According to PBEsol on HSE06 geometries, the Au_{Si} defect in beta-trisilicon tetranitride (charge 0, spin 1/2, about C1 symmetry, nucleus: N with 3 Si at 1.78 to 1.81 Å, 3.15 Å from the atom with the most spin) (remark: the ground state is unsure) has an isotropic ¹⁴N hyperfine coupling a of 4.09 MHz, an axial ¹⁴N hyperfine coupling b (A∥ = a + 2b) of 1.37 MHz, a quadrupole coupling eQVzz/h of ¹⁴N of -1.11 MHz and a net spin on the atom (in its Voronoi cell) of 0.026 electrons.

At the DD-PBE0 on HSE06 geometries level, the Cu_{Ga} defect in hexagonal gallium mononitride (charge +1, spin 3/2, about C3v symmetry, nucleus: N with 1 Cu at 1.96 Å and 3 Ga at 1.97 Å, 1.96 Å from the atom with the most spin) shows an isotropic ¹⁴N hyperfine coupling a of 9.12 MHz, an axial ¹⁴N hyperfine coupling b (A∥ = a + 2b) of 5.03 MHz, a quadrupole coupling eQVzz/h of ¹⁴N of 1.77 MHz and a net spin on the atom (in its Voronoi cell) of 0.408 electrons.